First-principles data

Compound; Space group; System; Theory; Remark; Quadrupole coupling eQVzz/h of ¹⁷O [MHz]
alpha-Al2O3; R-3c; interstitial Ag, charge +2, spin 1/2, about Ci symmetry, nucleus: O with 4 Al at 1.92 to 2.10 Å and 1 Ag at 2.07 Å, 2.07 Å from the atom with the most spin, mean of 4 alike; r2SCAN on HSE06 geometries; the sign means little, as η is near 1; 2.68